Simulation summary

Cs₇Na₅Ce₄F₂₄ (cesium sodium cerium fluoride) (space group No. 4) by r²SCAN+U → density ρ 4.42 g cm⁻³, E_compound − E_competing phases 23 meV/atom
Na₄Si₂As₂O₃ (space group No. 150) by DFT (r2SCAN) → density ρ 2.84 g cm⁻³, E_compound − E_competing phases 3 meV/atom, crystal binding energy relative to isolated atoms 4.15 eV/atom
CsPbBi intermetallic (space group No. 36) by DFT (r2SCAN) → density ρ 6.81 g cm⁻³, E_compound − E_competing phases 37 meV/atom, crystal binding energy relative to isolated atoms 2.32 eV/atom
CsRu₂P₂ (cesium ruthenium phosphide) (space group No. 139) by r²SCAN+rVV10 → density ρ 5.87 g cm⁻³, E_compound − E_competing phases -81 meV/atom, crystal binding energy relative to isolated atoms 4.98 eV/atom, density of states at the Fermi energy 0.47 per eV per atom
AgVO₃ (silver vanadium oxide) (space group No. 62) by r²SCAN+U → density ρ 4.75 g cm⁻³, E_compound − E_competing phases 9 meV/atom; vs measured: AgVO3 (orthorhombic): density = 5.2 g/cm³
Rb2VO3 (space group P21/m) by r²SCAN+U → density ρ 4.21 g cm⁻³, E_compound − E_competing phases 92 meV/atom
PaUZn2 (space group F-43m) by DFT (PBE) → density ρ 12.27 g cm⁻³, E_compound − E_competing phases 482 meV/atom, crystal binding energy relative to isolated atoms 3.46 eV/atom, density of states at the Fermi energy 1.67 per eV per atom
TlBeF₃ (thallium beryllium fluoride) (space group No. 62) by DFT (PBE) → density ρ 5.19 g cm⁻³, E_compound − E_competing phases -14 meV/atom, crystal binding energy relative to isolated atoms 4.55 eV/atom
TiNbSb (titanium niobium antimonide) (space group No. 139) by DFT (PBE) → density ρ 7.38 g cm⁻³, E_compound − E_competing phases 21 meV/atom, crystal binding energy relative to isolated atoms 5.37 eV/atom, density of states at the Fermi energy 0.75 per eV per atom
full-Heusler Ni₂VSn by DFT (PBEsol) → density ρ 8.99 g cm⁻³, density of states at the Fermi energy 1.15 per eV per atom
Li₄Ga₃H₁₂(BH₄) (space group No. 8) by DFT (r2SCAN) → density ρ 1.75 g cm⁻³, E_compound − E_competing phases 22 meV/atom, crystal binding energy relative to isolated atoms 2.63 eV/atom
ScZnAl (space group R-3m) by DFT (PBE) → density ρ 4.32 g cm⁻³, E_compound − E_competing phases 7 meV/atom, crystal binding energy relative to isolated atoms 3.31 eV/atom, density of states at the Fermi energy 0.81 per eV per atom